{"compound": "Nb6RuIn", "space_group": "Pm-3", "system": "neutral Nb-on-Ru antisite, 32-atom cell", "method": "rVV10", "N(E) within ~0.4 eV of EF [states/eV per atom]": 0.774}
{"compound": "CrSeI", "space_group": "P21/m", "system": "freestanding sheet, 1 layer", "method": "rVV10", "enthalpy of formation [eV per atom]": -0.51}
{"compound": "Hf4ZnN2S", "space_group": "P-6m2", "system": "O(N) center, 1 in 8", "method": "DFT-HSE06", "remark": "doubtful: it includes the strain energy of another functional's geometry", "ΔE_sub [eV]": -0.42}
{"compound": "stillwellite-type SrBPO5", "method": "DFT-PBEsol", "computed E_gap [eV]": 5.41}
{"compound": "Mn5FeNi4", "space_group": "P4/m", "system": "neutral Mn(Ni) center, 30-atom cell, from the pure elements", "method": "DFT-HSE06", "remark": "doubtful: it includes the strain energy of another functional's geometry", "defect formation enthalpy ΔHf [eV]": 1.96}
{"compound": "C11b Ti2Pd (101)", "system": "14.7 Å film", "method": "mBEEF", "N(E) within ~0.2 eV of EF [states/eV per atom]": 0.862}
{"compound": "V6FeIr", "space_group": "Pm-3", "system": "neutral Fe(V) center, 32-atom cell, from the pure elements", "method": "PET-OMat-S (machine-learned potential)", "defect formation enthalpy ΔHf [eV]": 0.43}
{"compound": "ordered GaTe0.5S0.5", "space_group": "P-3m1", "method": "TM", "computed minimum direct energy gap [eV]": 0.934}
{"compound": "HgZn5Se2Te4", "space_group": "P3", "method": "MACE-MPA-0+D3(BJ) (machine-learned potential)", "elastic tensor component C44 [GPa]": 15.51, "Voigt-Reuss-Hill Poisson ratio ν_VRH": 0.339}
{"compound": "Ge11C", "space_group": "C2", "method": "DFT-PBEsol", "G_Hill [GPa]": 43.09, "polycrystalline Young's modulus (Hill) [GPa]": 105.6, "Voigt-Reuss-Hill Poisson ratio ν_VRH": 0.225, "Vickers hardness (empirical model) [GPa]": 6.507, "longitudinal wave speed cL in a polycrystal [km/s]": 4.505, "vt (polycrystal) [km/s]": 2.683}
{"compound": "La6In2CO", "space_group": "Fm-3m", "method": "r²SCAN+rVV10", "N(E) within ~0.4 eV of EF [states/eV per atom]": 0.508}
{"compound": "Hf2MoPd (110)", "space_group": "Fm-3m", "system": "11.5 Å film", "method": "DFT-HSE06", "workfunction [eV]": 4.24}